Computed values

Calculations on MoTe5O18 (space group P21) with r2SCAN+rVV10 yield a ΔHf of -1.20 eV/atom.
With r2SCAN+rVV10, we obtain for indium(II) sulfide (InS) (space group P-3m1) a ΔHf of -0.69 eV/atom. Experiment gives InS (Pnnm) a formation enthalpy of -138.1 kJ/mol (298.15 K).